Co3NiGeSi3 in R3
functional: SevenNet-l3i5 (machine-learned potential)
remark: without LO-TO splitting
highest zone-center phonon frequency: 393 cm-1

ordered In0.5Ga0.5S in R3m
functional: MACE-MPA-0+D3(BJ) (machine-learned potential)
remark: without LO-TO splitting
highest zone-center phonon frequency: 322 cm-1

AgAlTe2 in I-42d
functional: PBE
remark: without LO-TO splitting
highest zone-center phonon frequency: 301 cm-1

CsKNiF6 in F-43m
functional: MACE-MPA-0 (machine-learned potential)
remark: without LO-TO splitting
highest zone-center phonon frequency: 506 cm-1

ordered In0.5Ga0.5Sb in P3m1
functional: LDA
remark: without LO-TO splitting
highest zone-center phonon frequency: 214 cm-1

Si in Ia-3, -1% biaxial strain in the (001) plane
functional: SCC-DFTB (tight binding)
remark: without LO-TO splitting
highest zone-center phonon frequency: 475 cm-1
lab value: unstrained Si (diamond, Fd-3m): highest zone-centre phonon 520.2 cm⁻¹ (single crystal, 298 K, Raman scattering)

GaAlNAs in P3m1, at the lattice parameters of GaAlNP
functional: PET-OMAD-S (machine-learned potential)
remark: without LO-TO splitting
highest zone-center phonon frequency: 699 cm-1

YHfNbAl in Pmm2
functional: PET-OMat-S (machine-learned potential)
remark: without LO-TO splitting
highest zone-center phonon frequency: 267 cm-1